- near-interface Si dangling bond with one O and two Si back-bonds at SiO₂-covered Si₀.₇₅Ge₀.₂₅(001) strained to Si, 0.7 Å into the Si0.75Ge0.25 from interface 2, total charge 0, reaction: Si• + H2O → Si-OH + H: RPBE (remark: one path at one site in one model; the bonds that change differ from those named; the released atom ends up bonded, not free; only one step of a longer route, starting from an intermediate; not checked against measurements) relative energy of the transition state (zero: separated neutral dangling bond and H₂O gas molecule) 1.45 eV
- Si DB with three O nearest neighbours near the Si(001)/SiO₂ interface (model #3), 3.6 Å into the amorphous SiO2 from interface 2, total charge 0, reaction: Si• + H2O → Si-OH + H: RPBE (remark: one path at one site in one model; the bonds that change differ from those named; not checked against measurements) relative energy of the transition state (zero: separated neutral dangling bond and H₂O gas molecule) 0.50 eV